## Li₂FeCoP₂ (No. 115), Cu_{Li} defect, substitution level 1/8
DFT (LDA) results
remark: doubtful: it includes the strain energy of another functional's geometry
substitution energy: 1.21 eV

## löllingite (FeAs₂), Co_{Fe} defect, substitution level 1/8
DFT-PBEsol results
substitution energy: -0.03 eV

## KBi2 (Fd-3m), Cs substituting for K, 1 in 8
PET-OMat-S (machine-learned potential) results
substitution energy: 0.02 eV

## GeSe2 (P-3m1), Al substituting for Ge, 1 in 9
rev-vdW-DF2 results
substitution energy: -1.33 eV

## Ti₂NCl (No. 187), O_{N} defect, substitution level 1/9
MACE-MPA-0 (machine-learned potential) results
substitution energy: -2.04 eV

## NbMoS2Se2 (P3m1), Sb substituting for Se (next to 3 Mo), 1 in 8
PET-OMat-S (machine-learned potential) results
remark: doubtful: it includes the strain energy of another functional's geometry
substitution energy: 1.39 eV

## Hg₂SeTe (No. 160), In_{Hg} defect (next to 3 Se and 1 Te), substitution level 1/14
DFT-PBEsol results
substitution energy: -0.36 eV

## galena (PbS), As_{S} defect, substitution level 1/16
SevenNet-0 (machine-learned potential) results
substitution energy: 1.24 eV